{"compound": "magnesium oxide", "space_group": "Fm-3m", "system": "Pt_Mg center, charge -1, spin 1/2, about D4h symmetry, nucleus: Pt with 6 O at 2.24 to 2.45 Å, part of the defect and with the most spin", "method": "r2SCAN on HSE06 geometries", "remark": "transition-metal guests' couplings missed their lab check; the orbital term is left out, and may be large; in a test radical the isotropic part was over 25% off the all-electron value", "axial hyperfine parameter b for platinum-195 (defined by A∥ = a + 2b) [MHz]": -259}
{"compound": "wurtzite GaN", "space_group": "P63mc", "system": "Pt on Ga's site, charge -1, spin 1, about C3v symmetry, nucleus: Pt with 4 N at 2.09 to 2.18 Å, part of the defect and with the most spin", "method": "r2SCAN on HSE06 geometries", "remark": "transition-metal guests' couplings missed their lab check; the orbital term is left out, and may be large; in a test radical the isotropic part was over 25% off the all-electron value", "axial hyperfine parameter b for platinum-195 (defined by A∥ = a + 2b) [MHz]": -79.8}
{"compound": "zinc-blende GaAs", "space_group": "F-43m", "system": "interstitial Pt, charge +1, spin 1/2, about C1 symmetry, nucleus: Pt with 3 As at 2.36 to 2.62 Å and 3 Ga at 2.43 to 2.73 Å, part of the defect, 2.36 Å from the atom with the most spin", "method": "DD-PBE0 on HSE06 geometries", "remark": "transition-metal guests' couplings missed their lab check; the orbital term is left out, and may be large", "axial hyperfine parameter b for platinum-195 (defined by A∥ = a + 2b) [MHz]": -63.6}